DFT results

Q: What does PBEsol ΔSCF on r²SCAN geometries give for a Ca dopant on an Al site adjacent to a Cu interstitial defect in sapphire (alumina) (charge 0, atom: Cu with 6 O at 2.01 to 2.13 Å and 2 Al at 2.17 to 2.29 Å, part of the defect) (remark: such values missed their lab check, which had only other elements)?
A: The Cu 2p XPS chemical shift vs. Cu on the Al site (q = -2) is 2.37 eV.